First-principles data

[WC] monoclinic Sn2Ge3Se6 (C2, monoclinic): mean atomic volume = 25 Å^3/atom